First-principles data

DFT (r2SCAN) run on Zr3Au4 in I4/mmm, tetragonal finished: bare conduction-electron plasma energy Ep = 3.46 eV, minimum unscreened plasma energy over polarizations = 1.81 eV, lowest volume plasmon energy Ep = 12.63 eV, absorptance averaged over the solar spectrum in the opaque limit = 48 %, daylight transmittance of a 10 nm film = 19 %, hyperbolic window width = 0.00 eV
r2SCAN+rVV10 shifted to the HSE06 gap run on C13H18BrNO2 in P2_1, monoclinic finished: static refractive index n(0) = 1.68, electronic dielectric constant = 2.83, index of refraction n for 589 nm light = 1.71, static electronic birefringence = 0.104, birefringence at a wavelength of 589 nm = 0.119, Abbe number (νd) = 34
DFT (r2SCAN) run on La2Pd4Cu3 in Cmce, orthorhombic finished: occupation n_5d per La atom = 2.2, normalized first moment of the occupied La 5d projected density of states about EF = -2.92 eV, occupation n_4f per La atom = 0.2, normalized first moment of the occupied La 4f projected density of states about EF = -2.51 eV, occupation n_4d per Pd atom = 9.3, normalized first moment of the occupied Pd 4d projected density of states about EF = -3.20 eV
DFT (r2SCAN) run on Mg3AgIn4 in C2/m, monoclinic finished: plasma frequency ωp = 6.95 eV, rms Fermi velocity ⟨v_F²⟩^(1/2) = 10.5 ×10⁵ m/s, resistivity–mean free path product (ρλ) = 11.5 ×10⁻¹⁶ Ω m², smallest principal plasma frequency = 6.38 eV, maximum plasma frequency = 7.59 eV, ρλ product along the best axis = 10.2 ×10⁻¹⁶ Ω m²
DFT (r2SCAN) run on Ni7InSb2 in I4/mmm, tetragonal finished: formation energy from the elements = -0.04 eV atom⁻¹
DFT (r2SCAN) run on Sr4CaAg in C2/c, monoclinic finished: average QTAIM atomic volume of Sr = 36.4 Å^3, average QTAIM atomic volume of Ca = 80.1 Å^3, average QTAIM atomic volume of Ag = 51.1 Å^3
r2SCAN+rVV10 shifted to the HSE06 gap run on RbPrSiTe4 in P21/m (remark: 4f levels left out) finished: theoretical onset energy in excess of the band gap Eg = 0.56 eV, energy at which direct absorption first reaches 10 per micrometre = 2.68 eV, direct contribution to the absorption coefficient at 589 nm = 0.93 per μm, ideal solar cell efficiency for a 0.5 μm thick absorber with direct absorption only = 16.3 %
r2SCAN shifted to the HSE06 gap run on Cs2OsH7 in C2/c, monoclinic finished: theoretical onset energy in excess of the band gap Eg = 0.08 eV, energy at which direct absorption first reaches 10 per micrometre = 2.33 eV, direct contribution to the absorption coefficient at 589 nm = 0.00 per μm, ideal solar cell efficiency for a 0.5 μm thick absorber with direct absorption only = 9.1 %
r2SCAN+rVV10 run on C9H13Cl2CuN3 in P-1, triclinic finished: convex hull distance ΔE_hull = 187 meV atom⁻¹, cohesive energy (E_coh) = 4.51 eV atom⁻¹, calculated density = 1.78 g/cm^3
DFT (r2SCAN) run on Ta3GaN in Cmcm, orthorhombic finished: interband ε2 averaged over 800–2500 nm = 36
r2SCAN shifted to the HSE06 gap run on Sr3CdRhO6 in R-3c finished: static refractive index n(0) = 2.51, electronic dielectric constant = 6.28, static electronic birefringence = 0.603, birefringence at a wavelength of 589 nm = 0.818, energy at which direct absorption first reaches 1 per micrometre = 1.58 eV, theoretical onset energy in excess of the band gap Eg = 0.18 eV
DFT (r2SCAN) run on Sr2AuO3 in Immm finished: lightness (L*) = 56, CIE 1976 a* coordinate = 13, CIE 1976 b* coordinate = 8, chroma C* = 15